Calculated properties

1. clean Cu(111), F atom (in F3Ge; bonded to Ge, and to Cu of the surface; one of 2 alike) of reacted GeF4 (split into F3Ge (on Cu) and F (on Cu)), coverage 1.14 per nm²: RPBE ΔSCF on r²SCAN+rVV10 geometries (remark: not checked against measurements; other products may be lower) F 1s BE shift (after adding the work function of the surface without adsorbates, reference: F attached to Ge in GeF$_{4}$ vapor) -4.99 eV